[Co(NH3)5(H2O)]²⁺ in aqueous solution, octahedral, spin multiplicity 4
functional: B3LYP-D4/C-PCM with 12 explicit outer waters
mean Co–N(ammine) distance: 2.185 Å
mean Co–O(aqua) distance: 2.242 Å
number of solute–H···OH₂ hydrogen bonds to the outer waters: 7
no. of H-bonds accepted from outer H₂O: 1

[Co(NH3)2(H2O)4]²⁺ in aqueous solution, octahedral, spin multiplicity 4
functional: B3LYP-D4/C-PCM with 12 explicit outer waters
mean Co–N(ammine) distance: 2.139 Å
mean Co–O(aqua) distance: 2.176 Å
number of solute–H···OH₂ hydrogen bonds to the outer waters: 10
no. of H-bonds accepted from outer H₂O: 3